First-principles data

Crystal  System  Functional  Remark  Result
amorphous HfO2 film surface with an areal OH density of 6.7/nm²  reaction [C5H7O2]* + MoCl5 → Cl* + [C5H7O2]MoCl4* at a full inhibitor layer of acetylacetone (enol) (bound by Hacac + OH* → C5H7O2* + H2O; 3.3 per nm²), less one molecule per cell,, 1.19 nm² surface unit cell  HSE06-D3(BJ)//r2SCAN+rVV10  not checked against measurements; its electronic state is in doubt; one patch of a glass that a learned potential made  saddle-point energy relative to the isolated reactants 0.14 eV; activation energy from the adsorbed state 0.89 eV; energy of the adsorbed products relative to the separated reactants -0.33 eV
a-Si3N4 slab terminated by NH2 (4.3 nm⁻²) and NH (4.3 nm⁻²)  reaction N-H* + HfCl4 → N-HfCl3* + HCl at a full inhibitor layer of CF3COOH (bound by CF3COOH + NH2* → C2O2F3* + NH3; 3.4 per nm²), 1.16 nm² surface unit cell  r2SCAN+rVV10  not checked against measurements; from a constrained structure, not a true saddle; its edge-sharing tetrahedra may be unusually reactive; one patch of a glass that a learned potential made; the slab has a lower form  saddle-point energy relative to the isolated reactants 0.28 eV; activation energy from the adsorbed state 1.37 eV; shift of the transition-state energy by the inhibitor, inhibited less uninhibited surface, each at its best site 1.57 eV